## Ni₂Ge (Pnma, no. 62)
r²SCAN results
majority-minus-minority spin polarisation of the current: 0.00 %
smallest principal plasma frequency: 3.96 eV
free-carrier plasma frequency along the direction where it is highest: 4.28 eV
resistivity scaling figure of merit ρ0 × λ: 12.2 10⁻¹⁶ Ω m²
ρ0λ along the optimal transport axis: 11.2 10⁻¹⁶ Ω m²
resistivity–mean free path product along the least favorable axis: 13.9 10⁻¹⁶ Ω m²